First-principles data

Calculations on PbSi4C4Sn (P3m1) with DFT-HSE06 yield an E_f of 0.22 eV per atom.